DFT results

[r2SCAN+D3(BJ)-ATM] scheelite-type ScVO4 (I41/a), Te substituting for Sc, 1 in 10: net spin moment of the cell = 1 μB, largest spin moment on one atom = 0.162 μB